First-principles data

r2SCAN run on Pd2SnSi in P21/m finished: mean Bader basin volume (Pd) = 18.3 Å³, mean Bader basin volume (Sn) = 19.7 Å³, mean Bader basin volume (Si) = 13.1 Å³